{"formula": "clean monoclinic HfO2(-111) surface", "case": "one impact of a neutral 15 eV Ar atom, incident along the normal, aimed at a point 0.1 Å from the highest atom, which is O, on a line that passes 0.10 Å from O at the top and 1.82 Å from Hf 0.9 Å below the top, slab at 0 K", "xc": "r²SCAN molecular dynamics", "remark": "not checked against measurements; one trajectory, not a mean", "kinetic energy of the reflected Ar [eV]": 1.26, "share of its energy that the reflected Ar keeps [%]": 8.4, "exit angle of the reflected Ar (from the normal) [degrees]": 18, "scattering angle of the reflected Ar (from its incident direction) [degrees]": 162}
{"formula": "amorphous In-Ga mixed oxide with a molar In-to-Ga ratio of 3:1", "case": "O atom (bonded to 3 In; 3.85 Å from the defect) at an O vacancy (charge +2; the missing O was bonded to 4 In and 1 Ga; nearest metals Ga at 2.2 Å, In at 2.2 Å, In at 2.4 Å, In at 2.5 Å and In at 2.6 Å)", "xc": "LAK on r²SCAN geometries", "remark": "such values missed their lab check; a learned potential made the glass; includes a lasting rearrangement of the glass", "quadrupole coupling C_Q of ¹⁷O [MHz]": -3.06}
{"formula": "gaseous PI⁺", "case": "doublet, cation of: phosphorus monoiodide", "xc": "ωB97X-D3(BJ)", "Hirshfeld charge on the P atom [e]": 0.51, "Hirshfeld charge on the I atom [e]": 0.49, "Hirshfeld spin population on the P atom": 0.82, "Hirshfeld spin population on the I atom": 0.18}
{"formula": "InGaZnO4 quenched into the amorphous state at 3 K ps⁻¹", "case": "12 O atoms (those within 4 Å of the defect) at an O vacancy (charge +2; the missing O was bonded to 2 In, 1 Ga and 1 Zn; nearest metals In at 2.0 Å, Zn at 2.1 Å, Ga at 2.3 Å, In at 2.8 Å and In at 2.8 Å)", "xc": "DFT-r2SCAN", "remark": "not checked against measurements; a learned potential made the glass; includes a lasting rearrangement of the glass; without the cell's charged background, about 0.2 eV higher per unit of positive charge", "mean initial-state O 1s binding-energy shift (relative to the same atoms without the defect) [eV]": 0.10}